Calculated properties

| Crystal | Symmetry | Theory | Result |
|---|---|---|---|
| B4Co3V | Pmm2 | r2SCAN | maximum local magnetic moment 1.18 Bohr magnetons; volume magnetization μ0M 0.00 T; abs(P(EF)) 0.0 %; FM stabilisation energy against the most favourable competing order -21 meV per magnetic atom |
| BeCaMgN2 | C2/m | an independent-particle absorption spectrum (r²SCAN, shifted to HSE06's gap) | high-frequency dielectric constant ε∞ in the independent-particle approximation 4.94; polarization-dependent absorption edge shift 0.65 eV; calculated absorption onset offset E_onset − Eg 0.91 eV |
| Hf2SbTi | I-4 | r2SCAN | degree of current spin polarization (negative when minority-spin dominated) 0.0 %; lowest plasma frequency ωp along any direction 1.12 eV; maximum plasma frequency over all directions 1.78 eV; product of bulk resistivity and electron mean free path 43.2 10⁻¹⁶ Ω m²; resistivity–mean free path product along the most favorable axis 28.3 10⁻¹⁶ Ω m²; ρλ figure of merit along the least favorable axis 58.7 10⁻¹⁶ Ω m² |
| CuHfNaS3 | Cmcm | r²SCAN+rVV10 | heat of formation -1.40 eV per atom |
| AcCdHSn | P3m1 | r²SCAN+rVV10 | calculated density 8.24 g cm⁻³; decomposition energy (negative if stable) -1 meV per atom; cohesive energy (E_coh) 3.37 eV per atom |
| Ba2IIr2 | R-3m | PBE | calculated density 7.95 g cm⁻³; decomposition energy (negative if stable) -194 meV per atom; cohesive energy (E_coh) 4.74 eV per atom; density of states at the Fermi level 0.88 per eV per atom |
| CuBeF4 | P21/c | r²SCAN+rVV10 | heat of formation -2.66 eV per atom |
| O2SrTl2 | R-3m | HSE06 | volume per atom 21.6 Å³/atom |